First-principles data

transition-state theory on r²SCAN+rVV10 gives HfCl4 adsorbed on a full inhibitor layer of isopropanol (bound by iPrOH + OH* → C3H7O* + H2O; 5.0 per nm²) on OH-terminated amorphous HfO2 (6.7 OH nm⁻²) (in-plane cell area 1.19 nm², pressure of the gas 10 Pa) (remark: not checked against measurements; one patch of a glass that a learned potential made; with estimated vibrations) a log10 of the equilibrium fractional coverage by the intact molecule at 250 °C, ignoring reactions of -9.1.
transition-state theory on r²SCAN+rVV10 predicts that (ethylcyclopentadienyl)(pyrrolyl)ruthenium adsorbed on a full inhibitor layer of acetylacetone (enol) (bound by Hacac → C5H7O2* + ½ H2; 3.4 per nm²) on clean TiN (100) facet (in-plane cell area 1.78 nm², pressure of the gas 10 Pa) (remark: not checked against measurements; its electronic state is in doubt; with estimated vibrations) has a log10 of the equilibrium fractional coverage by the intact molecule at 250 °C, ignoring reactions of -9.3.